bare Ir(111), N atom (bonded to 2 C and Zr, and to Ir of the surface; one of 2 alike) of intact adsorbed Zr(NMe2)4, coverage 0.98 per nm²
functional: PBEsol ΔSCF on r2SCAN+rVV10 geometries
remark: its lab check passed, but had no case like this
EB(N 1s) (EF = 0, calibrated to one experimental line): 398.15 eV

atomic hydrogen adsorbed on ruthenium (0001) with hydrogen preadsorbed at 10.1 atoms/nm², in-plane cell area 1.59 nm²
functional: rev-vdW-DF2
remark: this method missed its lab check on clean surfaces; the search may have missed a lower arrangement of the layer; the clean surface's cell may differ in width
change in adsorption energy relative to the clean surface (positive = weaker binding): 0.08 eV

organosilicate glass (SiCOH) with CH3/Si = 1/3 (Si30C10O55H30 model), one NO molecule, diffusion bottleneck in a single cell, its center 2.06 Å from the closest atom of the guest-free glass, closest contact d(N–H) = 2.42 Å
functional: r2SCAN on r2SCAN+rVV10 geometries
remark: not checked against measurements; the glass is a bond-switching model; the search can miss sites where the gas takes an electron or reacts; the gas only turns or shifts at the saddle; the top is approximate, as no saddle converged
activation energy for permeation, from the gas phase to the top of the easiest path through the glass: 0.38 eV
energy barrier for diffusion along the easiest path through the glass (highest point minus lowest-energy site): 0.47 eV

ordered Hf0.5Zr0.5O2 [Pc], H-H pair (H_i–H_i), polar orthorhombic phase, Hf and Zr in alternate (001) planes, charge -1, spin 1/2, about C1 symmetry, nucleus: O with 1 H at 2.02 Å, 2 Hf at 2.06 to 2.07 Å and 1 Zr at 2.25 Å, 2.25 Å from the atom with the most spin
functional: r2SCAN on HSE06 geometries
remark: this charge is never the stable one
¹⁷O quadrupolar coupling constant CQ: 1.31 MHz
Voronoi atomic spin population ρ: 0.022 electrons

gas-phase protolysis Ni(tmeda)Cl2 + HCOOH → Ni(tmeda)(HCOO)Cl + HCl, tmeda: tetramethylethylenediamine
functional: r2SCAN-D4//ωB97X-D3(BJ) (ωB97X-V for some structures)
remark: the same calculation in ωB97M-V missed its lab check on transition metals' reaction enthalpies
ΔH_rxn at 298 K: 16.1 kJ/mol

bare Si0.5Ge0.5(100), with buckled dimers (p(2×2)), N atom (in C4H12NSi; bonded to 2 C and Si, and to Si of the surface) of reacted SiMe2(NMe2)2 (split into C4H12NSi (on Ge and Si) and C2H6N (on Si)), coverage 0.82 per nm²
functional: PBEsol ΔSCF on r2SCAN+rVV10 geometries
remark: its lab check passed, but had no case like this; one random arrangement of the alloy; other products may be lower
BE(N 1s) relative to E_vac of the surface prior to adsorption (single-line experimental calibration): 405.15 eV

4H-SiC [P63mc], O on C's site next to a vacancy of Si, 4H polytype, charge -1, spin 1/2, on the hexagonal site of C and the quasi-cubic site of Si, about C1 symmetry, nucleus: Si with 4 C at 1.84 to 1.90 Å, 1.84 Å from the atom with the most spin
functional: DD-PBE0 on HSE06 geometries
Voronoi atomic spin population ρ: 0.016 electrons

Cl in place of one Si atom in the top plane of the Si-terminated MnP-type RhSi(011) surface, axes b < a < c, Cl relaxes off the site
functional: rev-vdW-DF2
remark: this method missed its lab check on pure metals; metastable, as the impurity lies lower away from the site
ΔE for host + HCl(g) → host with Cl replacing one Si + ½ H2(g) + Si(s): 0.93 eV
segregation energy E_seg with respect to the same type of site at a depth of 4.2 Å (negative if this site is favoured): -2.41 eV

zinc-blende InP [F-43m], O at an interstitial site, defect charge of 0
functional: r2SCAN
remark: such values missed their lab check, which had only other elements; one k-point can split like atoms by about 0.3 eV
In 3d XPS binding energy shift from the pristine host (initial-state approximation, one atom 3.5 Å away from the defect center): -0.18 eV
P 2p XPS binding energy shift from the pristine host (initial-state approximation, one atom 3.7 Å away from the defect center): 0.02 eV
In 3d XPS binding energy shift from the pristine host (initial-state approximation, one atom 3.8 Å away from the defect center): 0.06 eV
P 2p XPS binding energy shift from the pristine host (initial-state approximation, one atom 3.8 Å away from the defect center): 0.02 eV
In 3d XPS binding energy shift from the pristine host (initial-state approximation, one atom 3.9 Å away from the defect center): 0.06 eV
P 2p XPS binding energy shift from the pristine host (initial-state approximation, one atom 3.9 Å away from the defect center): 0.08 eV

adsorbed B atom on Rh(211)
functional: rev-vdW-DF2
remark: this method missed its lab check
E_f (vs. BH3(g), H2(g)): -2.14 eV

bare monoclinic HfO2(-111), N atom (bonded to H and 2 Si, and to Hf of the surface) of intact adsorbed SiMe3(NHSiMe3), coverage 0.76 per nm²
functional: r2SCAN ΔSCF on r2SCAN+rVV10 geometries
remark: not checked against measurements; at best metastable, as a reacted form is lower
core-level N 1s binding-energy shift (relative to N bonded to H and 2 Si in gaseous SiMe3(NHSiMe3)): 0.62 eV
initial-state part of the N 1s shift (relative to N bonded to H and 2 Si in gaseous SiMe3(NHSiMe3)): 1.96 eV
final-state (screening) part of the N 1s shift (relative to N bonded to H and 2 Si in gaseous SiMe3(NHSiMe3)): -1.34 eV

alpha-Al2O3 [R-3c], Si at an interstitial site, atoms exchanged with reservoirs of the pure elements
functional: HSE06
remark: a lower state may be missing; not checked against measurements
midgap formation energy: 6.37 eV
most stable charge state with the Fermi level at midgap: 4 e
formation energy E_f of the defect with charge +4 for a Fermi level at the top of the valence band: -9.85 eV
formation energy E_f of the defect with charge +3 for a Fermi level at the top of the valence band: -5.72 eV
formation energy E_f of the defect with charge +2 for a Fermi level at the top of the valence band: -1.27 eV
formation energy E_f of the defect with charge 0 for a Fermi level at the top of the valence band: 10.65 eV